Simulation summary

α-cristobalite SiO2(101) slab with single (Q3) silanols at a coverage of 4.9 nm⁻², C atom (in C12H15HfO; bonded to H, 2 C and Hf; one of 8 alike) of the adsorbed product of the step O-Hf(MeCp)2(OMe)* + H2O + H2O → O-Hf(MeCp)2(OH)* + MeOH + H2O (earlier: Hf(MeCp)2Me(OMe) binds at O-H and loses Me as CH4), surface concentration Γ = 0.61 nm⁻² by r²SCAN+rVV10 (remark: the product may have lower forms) => bond distance R(C–H) 1.08 Å, C-C bond length (min) 1.41 Å, longest C–C bond length 1.42 Å, bond distance R(C–Hf) 2.51 Å, height above the topmost non-hydrogen atom of the adsorbate-free surface 3.6 Å
InGaZnO4 [P2/m], F on O's site next to Li on Zn's site, Ga and Zn ordered in rows, charge +1, spin 1/2, on the O site with 3 In and 1 Zn at a mean 2.12 Å, about Cs symmetry, nucleus: Zn with 4 O at 1.93 to 1.98 Å, 2.53 Å from the atom with the most spin by r²SCAN on HSE06 geometries => eQV_zz/h (⁶⁷Zn) -7.61 MHz, spin density integrated over the atom's Voronoi cell 0.027 electrons
reaction 3 Mo(PF3)6(g) + 1/3 Si3H8(g) → Mo3Si(s) + 18 PF3(g) + 4/3 H2(g) by rev-vdW-DF2 (remark: this method missed its lab check, putting depositions too far uphill) => reaction energy without zero-point or thermal corrections 7.67 eV, ΔrG at 200 °C, pi = 1 bar for every gas -5.99 eV, ΔrG at 300 °C, pi = 1 bar for every gas -8.55 eV, ΔrG at 400 °C, pi = 1 bar for every gas -11.07 eV
an isolated pair of neutral C and Lu atoms, lowest electronic state found, spin-unrestricted by scalar-relativistic r²SCAN (remark: spin-contaminated, so the true ground state's may differ) => N↑ − N↓ at 0.25 Å separation 1
the reaction MoO2Br2(g) + 5 SiH2I2(g) → MoSi2(s) + SiBr2(g) + 2 SiO(g) + 5 H2(g) + 10 I(g) by ωB97M-V with measured sublimation enthalpies and rev-vdW-DF2's formation energy of the solid (remark: this method missed its lab check) => ΔrH(298 K) 16.42 eV
gas-phase reaction PH3 + H2O → PH2(OH) + H2 by transition-state theory on r²SCAN-D4//PBE0-D3(BJ) (remark: not checked against measurements; the barrier from the reactants' complex may be much higher) => log10 of the pseudo-first-order rate constant in s⁻¹ at 100 Pa of co-reactant and 200 °C -25.2, log10 of the pseudo-first-order rate constant in s⁻¹ at 100 Pa of co-reactant and 300 °C -20.2, log10 of the pseudo-first-order rate constant in s⁻¹ at 100 Pa of co-reactant and 400 °C -16.7
yttrium monosilicide [Cmcm], C_{Si} by r²SCAN (remark: another form has nearly the same energy) => relaxation volume V_rel calculated with a supercell of 192 lattice sites -9.6 Å3, nearest defect atom–Si distance 2.05 Å, displacement of the C defect atom from its site center 0.62 Å, Bader charge on the C point-defect atom -2.08 e
amorphous Ga-Zn mixed oxide with a molar Ga-to-Zn ratio of 1:1, Ga atom (neighbours O at 1.84, 1.86 and 1.87 Å; H at 1.57 Å; nearest metal Ga at 2.97 Å; 1.57 Å from the defect) at an O vacancy holding one H (charge -1; as H on metal; the missing O was bonded to 3 Ga; nearest metals Ga at 1.8 Å, Ga at 1.9 Å, Ga at 2.3 Å, Zn at 3.1 Å and Zn at 3.2 Å) by HSE06 ΔSCF on r²SCAN geometries (remark: not checked against measurements; a learned potential made the glass; metals trap two of the electrons, and in HSE06 such forms are almost never as stable as charge +1; without the cell's charged background, about 0.2 eV higher per unit of positive charge) => Ga 2p core-level shift (CLS) from the mean Ga binding energy in the pristine film -0.08 eV